Simulation summary

* SiO₂ in Pccn, (100) biaxial strain, ε∥ = +1.6%, ε⊥ = 0: non-SCC DFTB (tight binding) energy relative to the unstrained structure 6.160 meV/atom, average of the two in-plane principal stresses (tension taken as positive) 4.625 GPa
* SnPtS₄ in C2/m: GW (G0W0 from PBE) calculated direct band gap 2.029 eV